Computed values

(111) surface of TiN with a full oxygen overlayer where the next nitrogen layer would lie and hydrogen on every third oxygen atom, surface Ti atom (bonded to 3 O, and to 2 O of the adsorbate; 0.8 Å above the adsorbate-free surface's top heavy atom) beside intact adsorbed O2, 1.08 nm⁻² coverage
functional: r2SCAN+rVV10
remark: an idealized termination; at best metastable, as a reacted form is lower; a bond of the surface opens
min. Ti-O bond distance: 1.87 angstrom
longest Ti-O bond distance: 2.11 angstrom
smallest r(Ti–O) to the adsorbed species: 1.81 angstrom
longest Ti–O(ads) bond length: 1.84 angstrom